Simulation summary

HSE06 on r2SCAN geometries predicts that an In atom (neighbours O at 2.01, 2.07, 2.14, 2.16 and 2.36 Å; nearest metal Ga at 3.29 Å; 4.99 Å from the defect) at an O vacancy (charge +1; the missing O was bonded to 1 In and 2 Ga; nearest metals Ga at 1.9 Å, In at 2.2 Å, Ga at 2.6 Å, Zn at 3.2 Å and Zn at 3.3 Å) in amorphous InGaZnO4 of low density (4.75 g/cm³) (remark: a learned potential made the glass; this form is never the stable one in HSE06) has a site-projected s spin magnetisation (PAW sphere) of 0.006 electrons, a np↑ − np↓ within the atomic PAW sphere of 0.003 electrons and a d component of the site-projected spin magnetisation (PAW sphere) of 0.001 electrons.